Computed values

IrMoO5 (space group Pmma) / PET-MAD-S 1.6 (machine-learned potential) / modulus of rigidity (Hill average) 59.01 GPa / aggregate Young's modulus Y (VRH) 161.9 GPa / Poisson's ratio νH in the Hill approximation 0.372 / isotropic aggregate VP 6.171 km s⁻¹ / isotropic aggregate VS 2.789 km s⁻¹ / elastic Debye temperature θD 414.7 K